Calculated properties

Q: What does optB88-vdW give for triclinic HfZr2SnO8 (No. 2) (remark: doubtful: it includes the strain energy of another functional's geometry)?
A: The E_f is -3.3 eV per atom.

Task: estimate the r2SCAN meta-GGA result for monoclinic WMo3Se2Te6 (No. 6) (remark: doubtful: it includes the strain energy of another functional's geometry).
Answer: E_f -0.4 eV per atom

Q: What does SevenNet-0 (machine-learned potential) give for orthorhombic NaAs (No. 19)?
A: The E_f is -0.4 eV per atom.
In experiments on NaAs (P212121), the formation enthalpy is -96.2 kJ/mol (single crystal, 298.15 K).

Task: estimate the DFT (PBEsol) result for rhombohedral HfHgO3 (No. 155).
Answer: E_f -2.2 eV per atom